Computed values

Formula; Symmetry; Case; Method; Result
GaAl3PAs3; Amm2; In_Al (next to 4 As), 1 out of 18; M06-SX; "calculated maximum gap around the Fermi energy 2.131 eV; calculated HOMO-LUMO energy gap ΔE_HL 2.131 eV"
Ca2NiTe4O10Cl2; P-1; Bi_Te (4-fold site), 1 out of 8; DD-RSH-CAM; "calculated maximum gap around the Fermi energy 2.749 eV; calculated HOMO-LUMO energy gap ΔE_HL 2.749 eV; total spin moment m_s of the cell 3 Bohr magnetons; highest spin magnetic moment among all atomic sites 1.839 Bohr magnetons"
InSbGeTe4; R3m; neutral Sb vacancy, 28-atom cell; DFT (LDA); "calculated maximum gap around the Fermi energy 0.223 eV; calculated HOMO-LUMO energy gap ΔE_HL 0.000 eV"
Ca4Bi2O; I4/mmm; Cl substituting for O, 1 in 5; hybrid DFT (HSE06); "calculated maximum gap around the Fermi energy 1.533 eV; calculated HOMO-LUMO energy gap ΔE_HL 0.000 eV"